crystal	symmetry	method	calculated electronic band gap [eV]
Al₄CuAg₂	P4/mmm	HSE12	0.00
IrLiRb₂Br₆	P3̄m1	DD-RSH-CAM	4.97